First-principles data

RuSrBa2O6 (space group I4/m, #87) was studied in mBEEF, where its electronic DOS in a window of about ±0.2 eV centered on the Fermi energy equals 0.421 states/eV per atom, its spin polarization P close to the Fermi level equals 99.98 % and its max. atomic spin moment ms equals 1.382 μB. Within DFT (r2SCAN), LiCaSb2 (space group I4/mmm, #139) (in the unit cell of CaMgSb2) is found to have an electronic DOS in a window of about ±0.2 eV centered on the Fermi energy of 0.715 states/eV per atom. Within v2-sregTM, Ir2C (space group Pnnm, #58) (in the unit cell of Co2C) is found to have an electronic DOS in a window of about ±0.2 eV centered on the Fermi energy of 0.302 states/eV per atom. Within hybrid DFT (HSE06), ordered Ge1.5Si1.5C (space group Pm, #6) (+1.5% isotropic strain within the (001) plane) is found to have an electronic DOS in a window of about ±0.2 eV centered on the Fermi energy of 0.067 states/eV per atom. Within MN12-SX, NiAl5 (space group P-3m1) is found to have an electronic DOS in a window of about ±0.2 eV centered on the Fermi energy of 0.321 states/eV per atom. AlRh6Zr (space group P4/mmm, #123) (biaxially strained by +2% in the (001) plane, cell otherwise fixed) was studied in mBEEF, where its electronic DOS in a window of about ±0.2 eV centered on the Fermi energy equals 0.729 states/eV per atom. Ti2Ge (space group I4/mcm, #140) was studied in DFT (r2SCAN), where its electronic DOS in a window of about ±0.2 eV centered on the Fermi energy equals 0.463 states/eV per atom. Within DFT (PBEsol), VHfTi2N4 (space group R3m, #160) is found to have an electronic DOS in a window of about ±0.2 eV centered on the Fermi energy of 0.474 states/eV per atom. Sc2SbSe (space group R-3m, #166) (biaxially strained by -3.6% in the (11-20) plane, cell otherwise fixed) was studied in DFT (r2SCAN), where its electronic DOS in a window of about ±0.2 eV centered on the Fermi energy equals 0.445 states/eV per atom, its mean Fermi speed equals 5.278 10⁵ m/s, its E_strain equals 37.38 meV atom⁻¹ and its average in-plane stress (tensile positive) equals -7.946 GPa. PbZr2C MAX phase was studied in r²SCAN+SOC, where its electronic DOS in a window of about ±0.2 eV centered on the Fermi energy equals 0.397 states/eV per atom. Ba2CaAu (space group Pmmn) (-2.4% biaxial strain in the (100) plane) was studied in DFT (r2SCAN), where its electronic DOS in a window of about ±0.2 eV centered on the Fermi energy equals 1.102 states/eV per atom, its E_strain equals 4.154 meV atom⁻¹ and its average in-plane stress (tensile positive) equals -0.622 GPa. Ga3BN2Sb2 (space group Pm, #6) was studied in DFT (r2SCAN), where its electronic DOS in a window of about ±0.2 eV centered on the Fermi energy equals 0.204 states/eV per atom.